Simulation summary

| Compound | Symmetry | Method | Remark | Result |
|---|---|---|---|---|
| P2Te4O13 | P21/c | r2SCAN+rVV10 | - | elastic constant C46 -5.9 GPa |
| Th2Ru6C5 | P4/mbm | r²SCAN | - | elastic constant C11 394 GPa; elastic constant C12 179 GPa; elastic constant C13 161 GPa; elastic constant C33 533 GPa; elastic constant C44 112 GPa; elastic constant C66 118 GPa |
| Zr3RhGa5 | P-62m | r²SCAN | - | elastic constant C11 218 GPa; elastic constant C12 85.6 GPa; elastic constant C13 100 GPa; elastic constant C33 221 GPa; elastic constant C44 109 GPa |
| CoAuAl2 | P4/mmm | r²SCAN | - | elastic constant C11 224 GPa; elastic constant C12 129 GPa; elastic constant C13 127 GPa; elastic constant C33 237 GPa; elastic constant C44 91.7 GPa; elastic constant C66 95.4 GPa |
| Ba7Ca2 | P-31m | r²SCAN | - | elastic constant C11 18.8 GPa; elastic constant C12 6.3 GPa; elastic constant C13 2.5 GPa; elastic constant C33 23.9 GPa; elastic constant C44 4.8 GPa; elastic constant C15 4.3 GPa |
| LaMnIrSi2 | I-4m2 | r²SCAN | - | elastic constant C11 233 GPa; elastic constant C12 79.3 GPa; elastic constant C13 84.0 GPa; elastic constant C33 200 GPa; elastic constant C44 101 GPa; elastic constant C66 84.7 GPa |
| C12H26N2O10 | P-1 | r2SCAN+rVV10 | - | elastic constant C24 3.9 GPa; elastic constant C25 -3.8 GPa; elastic constant C26 -6.4 GPa; elastic constant C34 11.2 GPa; elastic constant C35 -7.4 GPa; elastic constant C36 -8.0 GPa |
| Y2NiGe | P21/m | r²SCAN | - | elastic constant C11 137 GPa; elastic constant C12 55.7 GPa; elastic constant C13 45.5 GPa; elastic constant C22 137 GPa; elastic constant C23 75.0 GPa; elastic constant C33 129 GPa |
| Cu2FeInTe4 | I-4 | r2SCAN+rVV10 | - | elastic constant C11 71.8 GPa; elastic constant C12 46.9 GPa; elastic constant C13 47.0 GPa; elastic constant C33 70.9 GPa; elastic constant C44 24.9 GPa; elastic constant C66 25.0 GPa |
| CaYAl6 | Pmm2 | r²SCAN | - | elastic constant C11 129 GPa; elastic constant C12 33.6 GPa; elastic constant C13 44.0 GPa; elastic constant C22 110 GPa; elastic constant C23 52.3 GPa; elastic constant C33 85.5 GPa |
| MgAl4 | I4/m | r²SCAN | - | elastic constant C16 -6.4 GPa |
| V4Fe2N | Fd-3m | r²SCAN | - | elastic constant C11 390 GPa; elastic constant C12 104 GPa; elastic constant C44 123 GPa |
| SrRuSi3 | I4mm | r²SCAN | - | elastic constant C11 124 GPa; elastic constant C12 89.8 GPa; elastic constant C13 86.2 GPa; elastic constant C33 178 GPa; elastic constant C44 51.0 GPa; elastic constant C66 58.9 GPa |
| defect chalcopyrite HgAl2S4 | - | r²SCAN | - | elastic constant C16 1.5 GPa |
| Ti2Pd3Au6 | C2/m | r²SCAN | - | elastic constant C11 237 GPa; elastic constant C12 156 GPa; elastic constant C13 126 GPa; elastic constant C22 220 GPa; elastic constant C23 162 GPa; elastic constant C33 218 GPa |
| CuMn2O6 | P-31m | r2SCAN+U+rVV10 | - | elastic constant C11 311 GPa; elastic constant C12 109 GPa; elastic constant C13 19.8 GPa; elastic constant C33 44.4 GPa; elastic constant C44 10.4 GPa; elastic constant C15 2.6 GPa |
| Gd4Cu2O | I4/mmm | r²SCAN | - | elastic constant C11 114 GPa; elastic constant C12 59.0 GPa; elastic constant C13 52.9 GPa; elastic constant C33 98.3 GPa; elastic constant C44 21.1 GPa; elastic constant C66 39.1 GPa |
| In11Se16 | P-4m2 | r2SCAN+rVV10 | - | elastic constant C11 74.3 GPa; elastic constant C12 28.3 GPa; elastic constant C13 42.8 GPa; elastic constant C33 51.0 GPa; elastic constant C44 26.0 GPa; elastic constant C66 7.8 GPa |
| Cu2U3O8(CO3)2(OH)2·4H2O | P-1 | r2SCAN+rVV10 | - | elastic constant C24 14.7 GPa; elastic constant C25 7.2 GPa; elastic constant C26 9.0 GPa; elastic constant C34 9.7 GPa; elastic constant C35 10.0 GPa; elastic constant C36 8.2 GPa |
| MnAl2Ge | Cmcm | r²SCAN | - | elastic constant C11 209 GPa; elastic constant C12 86.3 GPa; elastic constant C13 30.2 GPa; elastic constant C22 190 GPa; elastic constant C23 19.5 GPa; elastic constant C33 234 GPa |
| AgMn2Te4 | Fd-3m | r2SCAN+rVV10 | - | elastic constant C11 62.8 GPa; elastic constant C12 48.0 GPa; elastic constant C44 14.8 GPa |
| TiSe2 | R-3m | r2SCAN+rVV10 | elastically unstable | elastic constant C11 107 GPa; elastic constant C12 23.2 GPa; elastic constant C13 7.3 GPa; elastic constant C33 31.1 GPa; elastic constant C44 -6.1 GPa; elastic constant C14 0.8 GPa |
| Cr4Al13Si4 | F-43m | r²SCAN | - | elastic constant C11 245 GPa; elastic constant C12 59.1 GPa; elastic constant C44 73.2 GPa |
| La3AsPO | P21/m | r2SCAN+rVV10 | - | elastic constant C46 4.6 GPa |
| Sr2Pd4AlSn3 | P-4m2 | r²SCAN | - | elastic constant C11 118 GPa; elastic constant C12 48.9 GPa; elastic constant C13 75.6 GPa; elastic constant C33 111 GPa; elastic constant C44 22.1 GPa; elastic constant C66 18.3 GPa |
| SrBi2S4 | Cmcm | r2SCAN+rVV10 | - | elastic constant C11 117 GPa; elastic constant C12 45.5 GPa; elastic constant C13 36.3 GPa; elastic constant C22 90.9 GPa; elastic constant C23 51.5 GPa; elastic constant C33 94.3 GPa |
| Sc4Ag2InAl | R-3m | r²SCAN | - | elastic constant C11 150 GPa; elastic constant C12 55.6 GPa; elastic constant C13 43.8 GPa; elastic constant C33 158 GPa; elastic constant C44 34.0 GPa; elastic constant C14 -18.8 GPa |
| CaNiP2O7 | P-1 | r2SCAN+U | - | elastic constant C24 -8.9 GPa; elastic constant C25 -1.1 GPa; elastic constant C26 19.2 GPa; elastic constant C34 -14.4 GPa; elastic constant C35 -10.3 GPa; elastic constant C36 -15.0 GPa |
| CaMgRh | Pnma | r²SCAN | - | elastic constant C44 42.3 GPa; elastic constant C55 29.3 GPa; elastic constant C66 37.5 GPa |
| Ba3Sn2As4 | P21/c | r2SCAN+rVV10 | - | elastic constant C11 68.5 GPa; elastic constant C12 20.6 GPa; elastic constant C13 28.9 GPa; elastic constant C22 70.8 GPa; elastic constant C23 30.7 GPa; elastic constant C33 59.7 GPa |
| BiGaRh2S6 | P21/m | r²SCAN | - | elastic constant C11 85.4 GPa; elastic constant C12 35.1 GPa; elastic constant C13 26.2 GPa; elastic constant C22 171 GPa; elastic constant C23 42.5 GPa; elastic constant C33 108 GPa |
| Sr2Ni2Ir | Immm | r²SCAN | - | elastic constant C11 191 GPa; elastic constant C12 61.3 GPa; elastic constant C13 31.1 GPa; elastic constant C22 65.6 GPa; elastic constant C23 32.1 GPa; elastic constant C33 106 GPa |